Calculated properties

Crystal; System; Functional; Remark; Result
Σ21 (111) twist grain boundary in diamond-cubic Si; -; HSE06; from thin grains and few k-points, so it can be tenths of an eV off; "calculated band gap Eg 1.53 eV; highest filled level measured from the bulk valence band maximum 0.01 eV; E_LUL − E_CBM,bulk 0.40 eV"
elementary step Ru(CH2CHCH2)2* + O* → Ru(CH2CHCH2)(CH2CCH2)* + OH* on Ru(0001); -; optB88-vdW//rev-vdW-DF2; "the same calculation in rev-vdW-DF2 missed its lab check; the barrier may be far too high, as the path may not begin at the reactant's lowest pose"; reaction barrier referenced to the separately adsorbed reactants 1.90 eV
elementary step Ir(cyclo[C(CH2)CHCHCHCH])(CHD)* → Ir(CHD)* + cyclo[C(CH2)CHCHCHCH]* over Ir(111); chd: 1,3-cyclohexadiene; harmonic transition-state theory on rev-vdW-DF2; this method missed its lab check on barriers; "log₁₀ of the forward rate constant kf (s⁻¹) at 200 °C 10.1; log₁₀ of the forward rate constant kf (s⁻¹) at 300 °C 10.7; log₁₀ of the forward rate constant kf (s⁻¹) at 400 °C 11.1; log10 of the reverse rate coefficient in s⁻¹ per surface site at 300 °C, for unit coverages of the reacting species 4.1"
an isolated pair of neutral Al and Ge atoms; lowest electronic state found, spin-unrestricted; scalar-relativistic r2SCAN; -; "⟨S²⟩ value at R = 0.2 Å 3.75; ⟨S²⟩ value at R = 0.25 Å 0.75; ⟨S²⟩ value at R = 0.3 Å 0.75; ⟨S²⟩ value at R = 0.35 Å 0.75; ⟨S²⟩ value at R = 0.4 Å 0.75; ⟨S²⟩ value at R = 0.45 Å 0.76"